Simulation summary

cubic yttria, $\mathrm{F_{O}}$, charge 0, spin 1/2, about C1 symmetry, nucleus: Y with 6 O at 2.28 to 2.34 Å, 3.71 Å from the atom with the most spin; r2SCAN on HSE06 geometries (remark: hardly checked against measurements for such a metal; this charge is never the stable one; the orbital term is left out, and may be large; the isotropic part lacks core polarization); ⁸⁹Y isotropic hyperfine coupling constant: -24.0 MHz; axial component b of the ⁸⁹Y hyperfine tensor (where A∥ = a + 2b): -1.35 MHz